Q: What does RPBE give for Al substituting for Cu at the asymmetric 37° grain boundary (-4 -3 5)/(-1 0 1) in θ-CuAl2 (lowest arrangement found, 1.73 antisite atoms per nm²) (remark: not checked against measurements)?
A: The segregation energy from a substitutional site in bulk CuAl2 (negative if bound) (mean per antisite atom) is -0.50 eV.